First-principles data

At the HSE06 hybrid DFT level, ScGaO3 (space group P63/mmc) shows a computed minimum direct energy gap of 4.771 eV.